Simulation summary

At the r2SCAN level, nickel orthovanadate (Ni3V2O8) (space group #64) shows a formation energy per atom of -1.97 eV atom⁻¹. According to r2SCAN, Ag2HgSiSe2S2 (space group #5) has a formation energy per atom of -0.37 eV atom⁻¹. At the r2SCAN level, CuCo4InTe8 (space group #216) shows a formation energy per atom of -0.14 eV atom⁻¹. At the r2SCAN level, Zr4GaC2 (space group #63) shows a formation energy per atom of -0.82 eV atom⁻¹. According to r2SCAN, matlockite-type strontium fluorochloride has a formation energy per atom of -3.61 eV atom⁻¹. According to r2SCAN+rVV10, AgIn3As2S2 (space group #115) has a formation energy per atom of -0.43 eV atom⁻¹. According to r2SCAN, Mg3MoN4 (space group Pmn21) has a formation energy per atom of -1.00 eV atom⁻¹. According to r2SCAN+D4, bismuth arsenide (BiAs) (space group #160) has a formation energy per atom of -0.04 eV atom⁻¹.